Simulation summary

According to RPBE//r2SCAN+rVV10, the etch step (*O)2SiF2 + NH3(g) → (*O)SiF2(NH2) + *OH (NH3 breaking the Si-O back bond; once the site has reacted with 1 HF) on amorphous SiO2 with 4.1 OH per nm² (at the Si that starts bonded to F at 1.57, F at 1.58, O at 1.59 and O at 1.61 Å, whose 1.59 Å bond breaks, 1.45 nm² cell) (remark: r2SCAN+rVV10 missed its lab check on barriers; a higher saddle may lie on the way; one patch of a glass that a learned potential made; one site of one small amorphous model; other bonds change too; the saddle covers only part of the step; the surface is metastable, as it has a lower form) has an activation energy from the adsorbed state of 1.41 eV, a transition-state energy relative to the separated reactants of 1.07 eV and a reverse barrier of 0.75 eV. At the r2SCAN+rVV10 level, the etch step (*Si)2SiCl2 + Cl2(g) → (*Si)SiCl3 + *SiCl (Cl2 breaking the Si-Si back bond; once the site has reacted with 1 Cl2) on Si(100)-(2×1):Cl with one Cl on each dimer atom (1.18 nm² slab cell) (remark: this method missed its lab check on barriers; a lower path may exist; includes the strain of a crowded layer) shows an activation energy from the adsorbed state of 0.63 eV, a transition-state energy relative to the separated reactants of 0.41 eV, a reverse barrier of 3.17 eV and a highest overall barrier between any state and a later state on the energy profile of 0.63 eV.